{"compound": "Ti2BN", "space_group": "Cmcm", "method": "phonons alone in r2SCAN, at 300 K", "electron λ_mfp(300 K) [nm]": 6.5, "ρph(300 K) [μΩ·cm]": 28.42}
{"compound": "Sc2Mg2Ag", "space_group": "I4/mmm", "method": "phonons alone in PBEsol, at 300 K", "electron λ_mfp(300 K) [nm]": 4.7}
{"compound": "ZrAs", "space_group": "Fm-3m", "method": "phonons alone in PBEsol, at 300 K", "electron λ_mfp(300 K) [nm]": 3.1}
{"compound": "Pd5Ag4", "space_group": "I4/mmm", "method": "phonons alone in r2SCAN, at 300 K", "electron λ_mfp(300 K) [nm]": 32.9, "ρph(300 K) [μΩ·cm]": 3.86}
{"compound": "TiSc₂N₃", "space_group": "P-3m1", "method": "phonons alone in PBEsol, at 300 K", "electron λ_mfp(300 K) [nm]": 8.5}
{"compound": "Sn₂Pb₆Ca", "space_group": "Immm", "method": "phonons alone in PBEsol, at 300 K", "electron λ_mfp(300 K) [nm]": 2.3}
{"compound": "Al₂CuCa₂", "space_group": "Immm", "method": "phonons alone in r2SCAN, at 300 K", "electron λ_mfp(300 K) [nm]": 10.2, "ρph(300 K) [μΩ·cm]": 19.43}
{"compound": "ScGe", "space_group": "Cmcm", "method": "phonons alone in PBEsol, at 300 K", "electron λ_mfp(300 K) [nm]": 8.8}
{"compound": "Sc₅GeTe₄", "space_group": "I4/m", "method": "the Boltzmann equation for a metal (on r2SCAN's electron-phonon coupling, with PBEsol's spin-orbit correction)", "electron λ_mfp(300 K) [nm]": 4.7, "ρph(300 K) [μΩ·cm]": 42.03, "electrical resistivity of a square nanowire 8 nm wide at room temperature (r2SCAN, with any SOC correction) [μΩ·cm]": 42.0, "r2SCAN Drude scattering time τ of electrons at room temperature, including any SOC correction [fs]": 10.6, "resistivity along the most resistive direction divided by that along the least resistive (r²SCAN, any spin-orbit correction included)": 1.61, "r2SCAN electron-phonon resistivity at room temperature in the lowest-resistivity direction, including any SOC correction [μΩ·cm]": 31.44}
{"compound": "Bi₂AgY", "space_group": "P4/nmm", "method": "phonons alone in r2SCAN, at 300 K", "electron λ_mfp(300 K) [nm]": 10.2}
{"compound": "Ru₇W", "space_group": "P-6m2", "method": "the Boltzmann equation for a metal (on r2SCAN's electron-phonon coupling, with PBEsol's spin-orbit correction)", "electron λ_mfp(300 K) [nm]": 6.9, "ρph(300 K) [μΩ·cm]": 15.37, "electrical resistivity of a square nanowire 8 nm wide at room temperature (r2SCAN, with any SOC correction) [μΩ·cm]": 21.1, "r2SCAN Drude scattering time τ of electrons at room temperature, including any SOC correction [fs]": 9.6, "resistivity along the most resistive direction divided by that along the least resistive (r²SCAN, any spin-orbit correction included)": 1.19, "r2SCAN electron-phonon resistivity at room temperature in the lowest-resistivity direction, including any SOC correction [μΩ·cm]": 13.73}
{"compound": "Ga₃Pd₂La", "space_group": "P6/mmm", "method": "phonons alone in r2SCAN, at 300 K", "electron λ_mfp(300 K) [nm]": 7.5, "ρph(300 K) from r2SCAN with any SOC correction [μΩ·cm]": 19.04}
{"compound": "AgZrMg", "space_group": "P4/nmm", "method": "phonons alone in r2SCAN, at 300 K", "electron λ_mfp(300 K) [nm]": 17.2, "ρph(300 K) from r2SCAN with any SOC correction [μΩ·cm]": 10.41}
{"compound": "NiTaB", "space_group": "Cmcm", "method": "the Boltzmann equation for a metal (on r2SCAN's electron-phonon coupling, with PBEsol's spin-orbit correction)", "electron λ_mfp(300 K) [nm]": 9.2, "ρph(300 K) [μΩ·cm]": 21.93, "electrical resistivity of a square nanowire 8 nm wide at room temperature (r2SCAN, with any SOC correction) [μΩ·cm]": 26.1, "r2SCAN Drude scattering time τ of electrons at room temperature, including any SOC correction [fs]": 18.6, "resistivity along the most resistive direction divided by that along the least resistive (r²SCAN, any spin-orbit correction included)": 5.22, "r2SCAN electron-phonon resistivity at room temperature in the lowest-resistivity direction, including any SOC correction [μΩ·cm]": 14.09}
{"compound": "VNbP", "space_group": "Pnma", "method": "phonons alone in r2SCAN, at 300 K", "electron λ_mfp(300 K) [nm]": 3.3, "ρph(300 K) [μΩ·cm]": 37.74}
{"compound": "Zr₂CO", "space_group": "C2/c", "method": "phonons alone in r2SCAN, at 300 K", "electron λ_mfp(300 K) [nm]": 6.0}
{"compound": "Th₂AsN₂", "space_group": "P-3m1", "method": "phonons alone in PBEsol, at 300 K", "electron λ_mfp(300 K) [nm]": 2.2}
{"compound": "Zr₄YN₅", "space_group": "I4/m", "method": "phonons alone in r2SCAN, at 300 K", "electron λ_mfp(300 K) [nm]": 5.2, "ρph(300 K) [μΩ·cm]": 18.48}
{"compound": "LiCaPb", "space_group": "P-6m2", "method": "the Boltzmann equation for a metal (on r2SCAN's electron-phonon coupling, with PBEsol's spin-orbit correction)", "electron λ_mfp(300 K) [nm]": 5.59, "ρph(300 K) from r2SCAN with any SOC correction [μΩ·cm]": 77.83, "electrical resistivity of a square nanowire 8 nm wide at room temperature (r2SCAN, with any SOC correction) [μΩ·cm]": 122.0, "r2SCAN Drude scattering time τ of electrons at room temperature, including any SOC correction [fs]": 13.6, "resistivity along the most resistive direction divided by that along the least resistive (r²SCAN, any spin-orbit correction included)": 1.51, "r2SCAN electron-phonon resistivity at room temperature in the lowest-resistivity direction, including any SOC correction [μΩ·cm]": 69.03}
{"compound": "TaZr₅C₆", "space_group": "C2/m", "method": "phonons alone in PBEsol, at 300 K", "electron λ_mfp(300 K) [nm]": 11.1}
{"compound": "Ir₇Sc₄Ge₆", "space_group": "Im-3m", "method": "phonons alone in PBEsol, at 300 K", "electron λ_mfp(300 K) [nm]": 4.8}
{"compound": "Y2MgS3", "space_group": "P-3m1", "method": "phonons alone in PBEsol, at 300 K", "electron λ_mfp(300 K) [nm]": 7.5}
{"compound": "Sm2Pd4Ga3", "space_group": "Cmce", "method": "phonons alone in PBEsol, at 300 K", "electron λ_mfp(300 K) [nm]": 2.44}
{"compound": "Ni₃Tb₂Si₅", "space_group": "Ibam", "method": "phonons alone in PBEsol, at 300 K", "electron λ_mfp(300 K) [nm]": 11.9}